CuAu-I ordered In₀.₅Ga₀.₅As [P-4m2], Ag_Ga, ordered phase of the alloy, minimum-energy defect configuration at each q | DD-r²SCAN (remark: not checked against measurements) | relaxation volume for q = -2, EF at the VBM 7.6 Å^3 | relaxation volume (charge state -2, electron reservoir at the CBM) -24.3 Å^3 | gradient of formation energy against tensile biaxial strain, (001) plane, charge -2, p-type limit (EF at VBM) 17 meV/% | strain derivative of the defect formation energy, dE_f/dε, for uniaxial tensile stress along [100] (tetragonal cell axes), q = -2, EF at the VBM 9 meV/%
aqueous-phase scission of the silicon–oxygen bond in Si(OH)₂F-OSiH₃ (a molecular model for SiO₂) by HF, 1 M etchant, 6 more waters treated explicitly, associative channel | PBE0-D3(BJ)/SMD//B3LYP-D4 (remark: this method missed its lab check) | overall free-energy barrier ΔG‡ (25 °C, largest climb from the reactants or any earlier minimum) 39.8 kJ mol⁻¹ | log10(k_Eyring/s⁻¹) per bond at 25 °C with 1 mol/L etchant 5.8
gaseous Cr(C2H4)(CO)4, name: tetracarbonyl(ethylene)chromium | binary-encounter-Bethe (BEB) theory on Hartree-Fock orbitals with an ωB97M-V threshold (remark: not checked against measurements) | total cross section for ionization by electron impact at 50 eV 16.2 Å² | total cross section for ionization by electron impact at 70 eV 18.1 Å² | total cross section for ionization by electron impact at 100 eV 18.6 Å² | total cross section for ionization by electron impact at 200 eV 16.0 Å² | total cross section for ionization by electron impact at 500 eV 10.0 Å² | total cross section for ionization by electron impact at 1000 eV 6.24 Å²
single absorbed water molecule (intact H₂O or 2 OH) in bulk amorphous In-Zn oxide, In:Zn = 1:3 | HSE06 (relaxed in HSE06) (remark: a learned potential made the glass; not checked against measurements, and a related check on crystals missed; the sites that gave a value needn't be typical) | site-to-site standard deviation beside voids of the dissociated-minus-intact energy (two hydroxyls minus whole molecule) 0.14 eV
free-standing HfO₂ slab (parent phase: polar orthorhombic Pca21, orientation: (011), cation layers: 8), polar axis [001], adsorbed species: OH⁻ (positive face) and H⁺ (negative face), 2 each per 37 Å² | one-shot HSE06 on r²SCAN+rVV10 orbitals and geometries (remark: not checked against measurements; includes the effect of the field from its faces' net charge; the bare film is only metastable; it may have no barrier to the lower form; only metastable) | ΔE per surface charge pair added by H₂O uptake, vs. the bare slab (negative if favorable) -1.389 eV
vapor-phase HBr addition to WOF₄ producing W(OH)BrF₄ | transition-state theory with Eckart tunneling on PBE0-D3(BJ)//ωB97X-D3(BJ) (remark: not checked against measurements; may be far slower at low pressure) | log10 of the bimolecular rate constant in cm³/(molecule·s) at 100 °C (high-pressure limit) -23.5 | log10 of the bimolecular rate constant in cm³/(molecule·s) at 200 °C (high-pressure limit) -21.3 | log10 of the bimolecular rate constant in cm³/(molecule·s) at 300 °C (high-pressure limit) -19.9 | log10 of the bimolecular rate constant in cm³/(molecule·s) at 400 °C (high-pressure limit) -18.8
bare molybdenum (110) substrate, band of the antisymmetric W-C stretch of C bonded to O and W (one mode per cell) at the reacting site after the step W(CO)6 → W(CO)5* + CO*, 1.1 nm² surface cell | r²SCAN+rVV10 (remark: such values missed their lab check in r2SCAN+rVV10; the product may have lower forms) | ν̃_harm 414 cm^-1
adsorbed O₂ on Ir(111) (cyclopentadienyl precoverage 1.9 nm⁻²), supercell area of 1.61 nm² | rev-vdW-DF2 (remark: this method missed its lab check on clean surfaces; an adsorbed state may be short-lived; the layer has a lower arrangement that the search missed) | adsorbate binding energy (negative = attractive) -1.69 eV
surface reaction HCOOH* → HCOO* + H* on the (111) face of rhodium at an initial methylcyclopentadienyl (MeCp) coverage of 1.9 nm⁻², supercell area of 1.57 nm² | harmonic transition-state theory on optB88-vdW//rev-vdW-DF2 (remark: the same calculation in rev-vdW-DF2 missed its lab check on clean surfaces' barriers) | log10 of the forward rate constant in s⁻¹ at 200 °C 12.5 | log10 of the forward rate constant in s⁻¹ at 300 °C 12.6 | log10 of the forward rate constant in s⁻¹ at 400 °C 12.7 | lg(k_rev/s⁻¹) at 300 °C, site-normalised, unit coverages 5.4
(0001) surface of β-Si₃N₄ with NH₂ and NH coverages of 6.0 and 6.0 nm⁻², C atom (in C6H18N3Si; bonded to 3 H and N; one of 6 alike) of the adsorbed product of the step N-H* + SiH(NMe2)3 → N-Si(NMe2)3* + H2, 0.67 nm⁻² coverage | PBEsol ΔSCF on r²SCAN+rVV10 geometries (remark: its lab check passed, but had no case like this; the product may have lower forms) | binding energy Eb of the carbon 1s level with respect to the vacuum level of the surface without adsorbates (calibrated to one measured line) 289.99 eV
gas-phase dissociation Pt(OH)(acac)⁻ → Pt(OH)⁻ + acac, acac: acetylacetonato | ωB97M-V//ωB97X-D3(BJ) (remark: not checked against measurements) | dissociation energy at 0 K 3.33 eV
ZnO [P6₃mc], wurtzite phase, tensile loading along [2-1-10] at a fixed pressure of −2 GPa, remaining stresses relaxed, stress and strain measured from the hydrostatically loaded crystal | r²SCAN | strain enthalpy at 15% tensile strain 87.8 meV/atom | strain enthalpy at 17.5% tensile strain 114.4 meV/atom | strain enthalpy at 18.2% tensile strain 122.5 meV/atom | strain enthalpy at 20% tensile strain 141.3 meV/atom
decomposition of surface-bound SiH₂Cl₂ to surface-bound SiHCl₂ and H on Si-terminated PtSi(011) (b < a < c) bearing an Pt precoverage of 17.7 per nm², supercell area of 1.58 nm² | rev-vdW-DF2 (remark: this method missed its lab check on clean surfaces' barriers; it binds differently on the clean surface) | change in transition-state energy from the clean surface, with both energies relative to the gas -0.59 eV
cleavage of the W–O bond by aqueous OH⁻ in the WO₂(OH)-OWO₂OH cluster model of WO₃, with 2 extra water molecules treated explicitly, 1 mol L⁻¹ etchant, via hydrolysis | PBE0-D3(BJ)/SMD//B3LYP-D4 (remark: this method missed its lab check; in ωB97M-V/SMD it lies below a neighboring minimum, so is no barrier from that side; includes the metal's uptake of water; the metal may hold too few waters; forms with a further bridge, which can be much lower, were left out) | activation free energy ΔG‡ for breaking the W-O bond at 25 °C (referenced to infinitely separated reactants) -89.8 kJ mol⁻¹
ZrSiO₄ [I4₁/amd], P_Si, charge +1, D2d symmetry, local vibrational mode: the only one | HSE06 at r²SCAN's lattice (remark: its lab check passed, but had no case like this; may lie within the host's longitudinal optical band) | ν_harm 1139 cm^-1
Si2CN4 [Aea2], Re on Si's site | r²SCAN (remark: the spin is unsure) | number of unpaired electrons per defect of charge +2 1 | number of unpaired electrons per defect of charge +1 2 | number of unpaired electrons per defect of charge 0 1 | number of unpaired electrons per defect of charge -2 1 | number of unpaired electrons per defect of charge -3 0.0 | μ_Re in the PAW sphere at defect charge state q = +2 0.75 Bohr magnetons
TaN [P-6m2], Sc diffusion via vacancies, replacing tantalum, with a tantalum-site vacancy as its partner | r²SCAN | QTAIM charge of Sc in the ground-state configuration 1.66 e | μ(Sc) in the lowest-energy state 0 Bohr magnetons | ΔV_rel (ground state) -3.1 Å^3 | nearest scandium-nitrogen separation in the lowest-energy state 2.22 Å | nearest scandium-tantalum separation in the lowest-energy state 2.83 Å
silanol-terminated alpha-cristobalite SiO₂ (101) surface, 4.9 OH nm⁻², all single silanols, etch step (*O)2(*S)SiF + HF(g) + NH3(g) → (*O)(*S)SiF2 + *OH + NH3(g) (HF breaking the Si-O back bond, with NH3 as the proton's relay; S in place of one of the site's O neighbours), 1.63 nm² supercell | r²SCAN+rVV10 (remark: a proton is already shared or passed in the adsorbed state) | ZPE correction to the co-adsorption energy of the two molecules in the pre-reaction state 0.22 eV
reaction Ni(CH2CHCH2)2* → Ni(CH2CHCH2)* + CH2CHCH2* on Ni-terminated δ-Ni2Si(100) (axes b < a < c) precovered with 13.4 Si per nm², supercell area of 1.05 nm² | rev-vdW-DF2 (remark: this method missed its lab check on clean surfaces' barriers; the surface itself rearranges; the clean surface was searched harder than the layer; it binds differently on the clean surface) | change in transition-state energy from the clean surface, with both energies relative to the gas 0.07 eV
Si [Fd-3m], Mo on Si's site at the 90° Shockley partial, Burgers vector 1/6⟨112⟩, line along ⟨110⟩, glide plane (111), core structure: glide set, with the single-period reconstruction, one defect per 15.4 Å of line | r²SCAN (remark: not checked against measurements) | charge transition level ε(0/-1) at the dislocation core, relative to the bulk VBM 0.38 eV
H/GaN(000-1), reaction GaCl(g) + H* → GaHCl* (insertion in a surface bond) at a surface N atom, H-covered to 0.75 monolayer, 1.05 nm² periodic surface cell | transition-state theory on ωB97M-V//r²SCAN+rVV10 (remark: not checked against measurements) | lg(r/s⁻¹) per free surface site, gas → TS, 1 Torr, 700 °C -0.3 | lg(r/s⁻¹) per free surface site, gas → TS, 1 Torr, 900 °C 0.3 | lg(r/s⁻¹) per free surface site, gas → TS, 1 Torr, 1100 °C 0.7 | log10(k/s⁻¹) from the adsorbed state at 700 °C 2.7 | log10(k/s⁻¹) from the adsorbed state at 900 °C 4.5 | log10(k/s⁻¹) from the adsorbed state at 1100 °C 5.7
manganese cluster (n = 3) on a bare GaAs(110) substrate, most stable 3D or vertical isomer | r²SCAN+rVV10 (remark: an atom lies within the surface) | minimum Mn–Mn distance within the cluster 2.80 Å | d_min to surface As 2.46 Å | Σq_Bader over the cluster atoms 2.33 e | net Hirshfeld spin moment of the cluster 4.0 Bohr magnetons | cluster–substrate binding energy excluding the relaxation of the detached cluster (positive = bound) 6.01 eV
α-Al2O3 [R-3c], Ga on Al's site next to La on Al's site, in its lowest form at each charge | HSE (remark: the supercell may bias an open shell's anisotropy; not checked against measurements) | lowest eigenvalue of the elastic dipole tensor in charge state +1, with the Fermi level at the VBM (positive for lattice expansion) 31.3 eV | intermediate principal value of the force dipole tensor (elastic dipole, positive for dilation of the crystal) in the +1 charge state, EF at the valence band top 33.1 eV | largest eigenvalue of the defect force-dipole tensor at charge +1, with the Fermi level at the valence band edge (positive when the defect expands the lattice) 39.3 eV
AlN, Zn_Al-Y_Al complex, minimum-energy configuration at every charge state | HSE (remark: not checked against measurements) | relaxation volume for q = +1, EF at the VBM 16.2 Å^3 | relaxation volume (charge state +1, electron reservoir at the CBM) 23.1 Å^3 | gradient of formation energy against tensile biaxial strain, (001) plane, charge +1, p-type limit (EF at VBM) -291 meV/% | rate of change of the formation energy with uniaxial-stress tensile strain along [100], q = +1, Fermi energy at the valence band edge, lowest value over orientations -131 meV/% | max ∂E_form/∂ε for [100] uniaxial stress, tension positive, maximum taken over orientations, charge state q = +1, εF = VBM -69 meV/%